RPBE//r2SCAN+rVV10 predicts that the removal of one surface atom as NiO(g) on initially unpassivated NiAl(110) with oxygen adsorbed to an areal density of 13.0 atoms/nm² (0.92 nm² surface cell) (remark: not checked against measurements; a rebuilt layer, which a real surface needn't reach; an upper bound; r2SCAN+rVV10's magnetism here may be an artefact) has an energy of removal at the most favourable site found, using surface ligands where any are needed of 5.87 eV. rev-vdW-DF2//r2SCAN+rVV10 gives the removal of one surface atom as H2O(g) on initially clean w-ZnO(101̄0) with 6.0 × 10¹⁴ adsorbed H atoms/cm² (1.34 nm² surface cell) (remark: not checked against measurements; an upper bound) an energy of removal at the most favourable site found, using surface ligands where any are needed of 1.18 eV. rev-vdW-DF2//r2SCAN+rVV10 gives the removal of one surface atom as GeH(g) on initially bare Ge(100), with buckled dimers (p(2×2)), after adsorbing 1.6 H per nm² (1.28 nm² cell) (remark: not checked against measurements; an upper bound) an energy of removal at the most favourable site found, using surface ligands where any are needed of 4.56 eV. rev-vdW-DF2//r2SCAN+rVV10 predicts that the removal of one surface atom as CuF(g) on initially clean Cu(110) after adsorption of 1.4 F atoms per nm² (0.72 nm² surface cell) (remark: not checked against measurements; an upper bound) has an energy of removal at the most favourable site found, using surface ligands where any are needed of 3.76 eV. RPBE//r2SCAN+rVV10 predicts that the removal of one surface atom as RuCl4(g) on initially clean Ru(0001) after adsorption of 11.9 Cl atoms per nm² (0.76 nm² surface cell) (remark: not checked against measurements; an upper bound) has an energy of removal at the most favourable site found, using surface ligands where any are needed of 0.42 eV. rev-vdW-DF2//r2SCAN+rVV10 gives the removal of one surface atom as SiH2(g) on initially clean Si(111)-(2×2) adatom–rest-atom surface after adsorption of 2.6 H atoms per nm² (1.53 nm² surface cell) (remark: not checked against measurements; a rebuilt layer, which a real surface needn't reach; an upper bound) an energy of removal at the most favourable site found, using surface ligands where any are needed of 5.08 eV. r2SCAN+rVV10 predicts that the removal of one surface atom as SiCl4(g) on 2×1-reconstructed Si₀.₅Ge₀.₅(100) surface, one H per dimer atom, after 6.5 H per square nanometre are replaced by Cl (1.23 nm² surface cell) (remark: not checked against measurements; an upper bound; one random arrangement of the alloy) has an energy of removal at the most favourable site found, using surface ligands where any are needed of 3.44 eV. r2SCAN+rVV10 gives the removal of one surface atom as SiCl4(g) on SiO₂(0001) α-quartz slab, initially clean with siloxane termination, following replacement of oxygen by chlorine (7.0 O nm⁻², 2 Cl for each) (1.44 nm² surface cell) (remark: not checked against measurements; a rebuilt layer, which a real surface needn't reach; an upper bound) an energy of removal at the most favourable site found, using surface ligands where any are needed of 3.67 eV. r2SCAN+rVV10 predicts that the removal of one surface atom as Ir(g) on Ir (100) surface, no adsorbates (1.18 nm² surface cell) (remark: not checked against measurements; an upper bound) has an energy of removal at the most favourable site found, using surface ligands where any are needed of 8.32 eV. r2SCAN+rVV10 predicts that the removal of one surface atom as AlCl3(g) on initially bare α-Al2O3(0001), after replacing 7.3 O per nm² by 2 Cl each (1.37 nm² cell) (remark: not checked against measurements; a rebuilt layer, which a real surface needn't reach; an upper bound) has an energy of removal at the most favourable site found, using surface ligands where any are needed of 1.40 eV. RPBE//r2SCAN+rVV10 gives the removal of one surface atom as ZnF2(g) on initially bare amorphous InGaZnO4, after replacing 1.7 O per nm² by 2 F each (1.16 nm² cell) (remark: not checked against measurements; an upper bound; one patch of a glass that a learned potential made) an energy of removal at the most favourable site found, using surface ligands where any are needed of 2.42 eV. r2SCAN+rVV10 gives the removal of one surface atom as AlBr(g) on initially clean Al(110) after adsorption of 4.4 Br atoms per nm² (0.90 nm² surface cell) (remark: not checked against measurements; an upper bound) an energy of removal at the most favourable site found, using surface ligands where any are needed of 2.59 eV.